First-principles data

Experiment gives SiC (3C, F-43m) a smallest direct gap of 5.8 eV (X5v-X1c critical point transition, assigned with band calculation, reflectivity). When 8H-carborundum is calculated with evGW0 from r2SCAN, the Eg^dir (evGW₀) is 4.31 eV.

We ran r2SCAN+U+rVV10 on TiAsO3 (#15) and found that its calculated Eg (direct) is 0.55 eV.

When YCoC (#63) is calculated with DFT (r2SCAN), the shear elastic modulus is 52 GPa and the Young's modulus is 137 GPa.

We ran r2SCAN+rVV10 on TiWO5 (P21/c) and found that its magnetic moment is 0.0 μ_B/atom.

When the (110) surface plane of zinc-blende manganese mononitride (spin-unpolarized) is calculated with DFT (PBEsol), the E_vac − EF is 5.0 eV.

When MnNi2Ga3 (P-3m1) is calculated with DFT (r2SCAN), the density is 8.25 g/cm³, the E_compound − E_competing phases is 112 meV atom⁻¹, the cohesive energy (E_coh) is 3.78 eV per atom and the density of states at the Fermi level is 0.39 per eV per atom.

When Ca6Cu5PS7 (P63/mmc) is calculated with DFT (r2SCAN), the V/N is 19 Å³/atom.

When the (02-21) surface of Ni3MnFeGaO8 (R3m) is calculated with r2SCAN+U, the γ_surf is 1.6 J/m².

When SrCoO2F (#11) is calculated with hybrid DFT (HSE06), the calculated Eg (direct) is 3.43 eV and the density is 4.50 g/cm³.

We ran DFT (r2SCAN) on Th3Os2Ga2 (#71) and found that its formation energy is -0.5 eV per atom.

When TaPtTe3 (#143) is calculated with r2SCAN+rVV10, the V/N is 26 Å³/atom.

We ran DFT (r2SCAN) on Li5AlS4 (Pnma) and found that its formation energy is -1.4 eV per atom.